Calculated properties

1. hexagonal BaGa4O7 (space group P63/m, No. 176): DFT (r2SCAN) electron mass m* in the basal (ab) plane 0.31 m_0, electron effective mass m_e* along the c direction 0.35 m_0
2. Na2AgPS4 (space group Pmn21): DFT (r2SCAN) electron effective mass along the a axis 0.62 m_0, electron effective mass m_e* along the c direction 1.7 m_0, electron effective mass m_e* along the b direction 2.8 m_0
3. monoclinic GaSnBrCl4 (space group C2/m, No. 12): r²SCAN+rVV10 electron effective mass m_e* along the b direction 0.35 m_0, m_e* (17° from c*) 2.2 m_0, effective mass m_n* for electrons 17° away from the a axis 6.6 m_0
4. hexagonal ScHBr2 (space group P63/mmc, No. 194): r²SCAN+rVV10 electron mass m* in the basal (ab) plane 2.5 m_0, electron effective mass m_e* along the c direction 1.1 m_0